Computed values

When the aqueous cleavage of the Hf-N bond of Hf(NH2)3-NHHf(NH2)3 (a cluster model of a nitrogen-rich nitride of Hf) by HF2⁻ (3 further explicit waters, etchant at 1 mol/L, an alternative to the lowest path found, a path on which the metal first binds the new group) is calculated with ωB97M-V/SMD//B3LYP-D4 (remark: this method missed its lab check; the metal has fewer neighbors than in many solids, so may react far more easily than its film; the metal may hold too few waters; ωB97M-V's barriers on metals are below measured ones; forms with a further bridge, which can be much lower, were left out), the effective activation Gibbs energy at 25 °C (maximum rise above the lowest preceding minimum, reactants included) is 53.5 kJ/mol.
When GaCl(NiPr$_{2}$)⁺ formation from gaseous GaCl$_{2}$(NiPr$_{2}$)⁺ by neutral loss of Cl is calculated with ωB97M-V//ωB97X-D3(BJ) (remark: not checked against measurements; the ion is at best metastable), the dissociation energy (T = 0 K) is 2.97 eV.
When a pair made of C incorporated on the N sublattice and a vacancy on the N sublattice in β-Si$_{3}$N$_{4}$ (P6$_{3}$/m, hexagonal) (on N bonded to 3 Si at 1.74 Å on average and N bonded to 3 Si at 1.74 Å on average, magnetization 0 μB per cell at charge -2 and 1 μB per cell at charge -3) is calculated with r2SCAN + one-dimensional multiphonon theory with HSE06 coupling (remark: the pair isn't bound at some charges; the repulsion is overstated; depends on where the coupling is taken; such values missed their lab check badly, and real capture can be far faster), the direct MPE electron capture cross section at room temperature (initial charge -2) is 1.2e-24 cm².
When Pca2₁ Hf$_{0.5}$Zr$_{0.5}$O$_{2}$ with La on 6.25% and P on 6.25% of the cation sites (zero stress, single Hf$_{14}$Zr$_{14}$La$_{2}$P$_{2}$O$_{64}$ SQS cell, homogeneous polarization switching with polar and spacer layers interchanged) is calculated with HSE06 on r2SCAN+rVV10 geometries (remark: the polar phase is strongly distorted; a more distorted form of the stress-free polar phase is lower), the calculated band gap (at the transition state) is 5.40 eV.
We ran HSE06 on r2SCAN+rVV10 geometries on gadolinium-doped HfO$_{2}$, monoclinic P21/c polymorph, 6.25% cation-site substitution, 1.56% of O sites vacant as compensation (on a (001) polar-phase template at 0% epitaxial strain, in its own energetically favored orientation, one Hf$_{30}$Gd$_{2}$O$_{63}$ quasirandom configuration) (remark: not checked against measurements) and found that its energy relative to the polar orthorhombic Pca2_1 film is -42.4 meV per formula unit.
We ran harmonic transition-state theory on rev-vdW-DF2 on the reaction CO* → C* + O* on Rh(100) (remark: this method missed its lab check on barriers) and found that its lg(k$_{fwd}$/s⁻¹) at 200 °C is -8.6, its lg(k$_{fwd}$/s⁻¹) at 300 °C is -5.0, its lg(k$_{fwd}$/s⁻¹) at 400 °C is -2.5, its log10 of the site-normalized backward rate constant in s⁻¹ at unit coverages, 300 °C is -2.8 and its log10 of the reactive sticking probability at 300 °C is -2.7.
When Re on Si's site in alpha-quartz SiO2 (P3221) (charge +2, spin 1/2, about C2 symmetry, nucleus: O with 2 Si at 1.58 to 1.63 Å, 4.08 Å from the atom with the most spin, mean of 2 alike) is calculated with DFT-HSE06, the ¹⁷O Fermi contact term is -0.74 MHz, the A$_{dip}$(¹⁷O) (A∥ = A$_{iso}$ + 2A_dip) is -0.72 MHz, the electric quadrupole interaction constant eQV_zz/h of O-17 is -5.59 MHz, the EFG asymmetry parameter η is 0.16, the site spin magnetisation (Voronoi-cell integration) is 0.003 electrons and the integrated p spin density inside the atomic PAW sphere is 0.002 electrons.
We ran optB88-vdW//rev-vdW-DF2 on the reaction 2 NiCp2(g) + 3/2 [AlCl3]2(g) + 13/2 H2(g) → Ni2Al3(s) + 4 CpH(g) + 9 HCl(g) (remark: this method missed its lab check, putting depositions too far uphill) and found that its electronic energy of reaction is 6.72 eV, its Gibbs reaction energy at 200 °C, all gases at 1 bar each is 4.64 eV, its Gibbs reaction energy at 300 °C, all gases at 1 bar each is 4.15 eV and its Gibbs reaction energy at 400 °C, all gases at 1 bar each is 3.69 eV.
When a pair made of Cl incorporated on the O sublattice and Fe incorporated on the Ga sublattice in monoclinic Ga$_{2}$O$_{3}$ (charge +1, spin 5/2, on the O site with 3 Ga at a mean 1.91 Å and the Ga site with 6 O at a mean 2.00 Å, about C1 symmetry, nucleus: Ga with 4 O at 1.83 to 1.86 Å, 3.38 Å from the atom with the most spin) is calculated with DFT-HSE06 (remark: the isotropic part lacks core polarization), the A$_{iso}$(⁶⁹Ga) is 6.33 MHz and the Ga-69 dipolar hyperfine constant A$_{dip}$ (A∥ = A$_{iso}$ + 2A_dip) is 0.84 MHz.
We ran r2SCAN+rVV10 on a surface O atom (bonded to H, and to Si of the adsorbate; 2.0 Å above the adsorbate-free surface's top heavy atom) beside reacted SiH3(NEt2) (split into C4H11NSi (on Ir and O), OH (with O from the slab, with no bond to the surface) and H (on Ir)) on 0.25 ML O(fcc)/Ir(111)-(2×2) (surface concentration Γ = 0.98 nm⁻²) (remark: other products may be lower) and found that its oxygen–hydrogen bond length is 0.96 Å and its O–Si bond length to the adsorbate is 1.65 Å.
We ran DFT-HSE06 on a pair made of Hf incorporated on the Zr sublattice and Nb incorporated on the Zr sublattice in m-ZrO$_{2}$ (charge -1, spin 1, about C1 symmetry, nucleus: Nb with 7 O at 2.11 to 2.28 Å, part of the defect and with the most spin) (remark: not checked against measurements; the sign means little, as η is near 1) and found that its ⁹³Nb quadrupolar coupling constant (C$_{Q}$) is 42.2 MHz and its EFG asymmetry parameter η is 0.91.
When the elementary step Si$_{2}$Cl$_{6}$* → SiCl$_{2}$SiCl$_{3}$* + Cl* on the Ni/Si-terminated NiSi(111) surface precovered by 1.3 iPr-amd nm⁻² (1.54 nm² cell, iPr-amd: N,N'-diisopropylacetamidinate) is calculated with harmonic transition-state theory on optB88-vdW//rev-vdW-DF2 (remark: the same calculation in rev-vdW-DF2 missed its lab check on clean surfaces' barriers; may be too fast, as any rise to the separated fragments isn't counted), the lg(k$_{fwd}$/s⁻¹) at 200 °C is 8.5, the lg(k$_{fwd}$/s⁻¹) at 300 °C is 9.3, the lg(k$_{fwd}$/s⁻¹) at 400 °C is 10.0 and the log10 γ (reaction probability per gas-phase collision with the surface, no blocking by the layer, 300 °C) is -0.5.
When the reaction BH3* → BH2* + H* on Mo(321) precovered with 1.8 acac per nm² (1.67 nm² cell, acac: acetylacetonate) is calculated with optB88-vdW//rev-vdW-DF2 (remark: the same calculation in rev-vdW-DF2 missed its lab check on clean surfaces' barriers; the layer has a lower arrangement that the search missed; any barrier to entering the layer is left out), the E$_{a}$,app (from the gas-phase reactant) is -2.72 eV.
When gaseous GaHBr2 (name: dibromohydridogallium) is calculated with G0W0@ωB97X-D3(BJ)//ωB97X-D3(BJ) (remark: not checked against measurements), the BE of occupied level 8 (levels counted from the highest, degeneracies grouped) is 24.0 eV, the BE of occupied level 9 (levels counted from the highest, degeneracies grouped) is 24.5 eV, the BE of occupied level 10 (levels counted from the highest, degeneracies grouped) is 27.8 eV and the BE of occupied level 11 (levels counted from the highest, degeneracies grouped) is 27.8 eV.
When the gas-phase dissociative electron attachment e⁻ + As(NEt2)2(OH) → As(NEt2)(OH)⁻ + NEt2 is calculated with PBE0-D3(BJ)//ωB97X-D3(BJ) (remark: not checked against measurements), the thermochemical onset at 0 K is 1.57 eV.
We ran DD-PBE0 on HSE06 geometries on Ru incorporated on the Si sublattice in 4H-SiC (4H polytype, charge +1, spin 1/2, on the hexagonal site of Si, about C1 symmetry, nucleus: Si with 4 C at 1.87 to 1.92 Å, 3.1 Å from the atom with the most spin) (remark: sensitive to the k-mesh) and found that its site spin magnetisation (Voronoi-cell integration) is 0.018 electrons.